[PBEsol] Li4B4TeSSe6 (P1): ΔHf = -0.55 eV per atom
[PBEsol+D3(BJ)] BeCdSnO4 (I-4) (remark: doubtful: it includes the strain energy of another functional's geometry): ΔHf = -1.73 eV per atom
[PBEsol] CaIrAu (Imma): ΔHf = -0.46 eV per atom
[PET-OMat-S (machine-learned potential)] Nb4Re (I4/m): ΔHf = -0.14 eV per atom
[PBEsol] Pt2NiAuAl6 (P3m1): ΔHf = -0.75 eV per atom
[SOGGA11] SrGeSb2O8 (C2/m): ΔHf = -1.29 eV per atom
[SevenNet-0 (machine-learned potential)] PdTa2O6 (Cmmm): ΔHf = -2.18 eV per atom
[RPA@r2SCAN] Ta2MoMn (Fm-3m): ΔHf = -0.20 eV per atom
[MACE-MPA-0 (machine-learned potential)] SrLa2PbO6 (R-3): ΔHf = -2.69 eV per atom
[HSE06+D3(BJ)] C20H14N2O2 (P-1) (remark: doubtful: it includes the strain energy of another functional's geometry): ΔHf = -0.09 eV per atom
[PBEsol] Ti2RuNi2Ag5 (P4/mmm): ΔHf = 0.26 eV per atom
[r2SCAN] Sr2CuSO6 (I4/m): ΔHf = -1.88 eV per atom
[r2SCAN] CaYPd2As2 (P-3m1): ΔHf = -1.21 eV per atom
[LDA] Ti5Nb (P6/mmm) (remark: doubtful: it includes the strain energy of another functional's geometry): ΔHf = 0.06 eV per atom
[r2SCAN] Hf4TiVN4 (Cm): ΔHf = -1.56 eV per atom
[HSE06] TiPd2Al (P63/mmc) (remark: doubtful: it includes the strain energy of another functional's geometry): ΔHf = -0.80 eV per atom
[HSE06] Ag3POSe3 (Cm): ΔHf = -0.45 eV per atom
[RPA@r2SCAN] HfPo (Fm-3m): ΔHf = 0.17 eV per atom
[OFR2] Au4Ag4Ge (I4/mmm): ΔHf = 0.00 eV per atom
[PBEsol] ZnZrO3 (Pnma): ΔHf = -2.58 eV per atom
[r2SCAN] Hf4Fe4Au2Rh2AlIn3 (Fmm2): ΔHf = -0.34 eV per atom
[PET-OMat-S (machine-learned potential)] TiFeAs (P-62m): ΔHf = -0.65 eV per atom
[HSE06] Cs2LiFeCl6 (Fm-3m) (remark: not the ground state; doubtful: it includes the strain energy of another functional's geometry): ΔHf = -1.69 eV per atom
[r2SCAN] CeLaCd3Pb3 (P-4m2): ΔHf = -0.42 eV per atom